Calculated properties

According to RPBE on r2SCAN geometries, Co solute in vanadium nitride (VN) (P-6m2) (rich limits from the elemental reference phases or the onset of spontaneous vacancy formation, neglecting secondary compound phases) (remark: the same calculation in r2SCAN missed its lab check; this route is in doubt) has an activation energy for N-vacancy-mediated diffusion at equilibrium under V-rich conditions, referenced to the most stable site of 4.65 eV and an equilibrium activation energy Q for diffusion via N vacancies in the N-rich limit, measured from its lowest-energy site of 10.48 eV.
At the RPBE on r2SCAN geometries level, Pd solute in titanium nitride (TiN) (Fm-3m) (rich limits from the elemental reference phases or the onset of spontaneous vacancy formation, neglecting secondary compound phases) (remark: the same calculation in r2SCAN missed its lab check) shows an activation energy for N-vacancy-mediated diffusion at equilibrium under Ti-rich conditions, referenced to the most stable site of 3.13 eV and an equilibrium activation energy Q for diffusion via N vacancies in the N-rich limit, measured from its lowest-energy site of 7.54 eV.